DFT results

Formula	Symmetry	Case	Functional	Remark	Lattice thermal conductivity at 300 K (perpendicular to c) [W/(m K)]	Lattice thermal conductivity at 300 K (along c) [W/(m K)]
wurtzite AlN	P63mc	interstitial Co, charge -1, no free-carrier scattering, 1e20 defects/cm³	r2SCAN + T-matrix and Boltzmann transport	this method missed its lab check on dopants that give free carriers; the defect's scattering is probably a little low	136	135